Sc2NiGa, (110)-oriented film, approximately 9 Å thick, indexed in the ordered unit cell, with Cu on the outermost Ni sites | DFT (PBEsol) | mean nearest-neighbour distance 2.631 angstrom | separation of the outermost nuclei along the surface normal 6.915 angstrom | distance from a substituted site to the nearest host atom in the film 2.593 angstrom
Y4Ag2ZnAl (R-3m), (10-10) surface, 7.3 Å film | r2SCAN meta-GGA | mean nearest-neighbour distance 2.995 angstrom | film thickness (nucleus to nucleus) 5.876 angstrom | shortest interatomic distance d_min 2.858 angstrom
Cs2CeI6(111) surface (Fm-3m), film 13.6 angstroms in thickness | DFT (PBEsol) | mean nearest-neighbour distance 3.215 angstrom | film thickness (nucleus to nucleus) 10.23 angstrom | shortest interatomic distance d_min 2.978 angstrom
TaWSi4 (P4/mmm), (110) surface, 9.1 Å film | r2SCAN meta-GGA | mean nearest-neighbour distance 2.573 angstrom | film thickness (nucleus to nucleus) 6.980 angstrom | shortest interatomic distance d_min 2.492 angstrom
Al2SSe2 (Imm2), (010) surface, 11.3 Å film | HSE06 hybrid DFT | mean nearest-neighbour distance 2.258 angstrom | film thickness (nucleus to nucleus) 10.93 angstrom | shortest interatomic distance d_min 2.177 angstrom
CaLaSi2(001) surface (Cmcm), film 16.4 angstroms in thickness | r2SCAN meta-GGA | mean nearest-neighbour distance 2.742 angstrom | film thickness (nucleus to nucleus) 15.33 angstrom | shortest interatomic distance d_min 2.366 angstrom
BaZn2InSn, (100)-oriented film, approximately 9 Å thick, indexed in the ordered unit cell, with Tl on the outermost In sites | DFT (PBEsol) | mean nearest-neighbour distance 2.871 angstrom | separation of the outermost nuclei along the surface normal 7.346 angstrom | distance from a substituted site to the nearest host atom in the film 2.859 angstrom
YNbN2(100) surface (Pnma), film 11.2 angstroms in thickness | r2SCAN meta-GGA | mean nearest-neighbour distance 2.082 angstrom | film thickness (nucleus to nucleus) 10.07 angstrom | shortest interatomic distance d_min 1.804 angstrom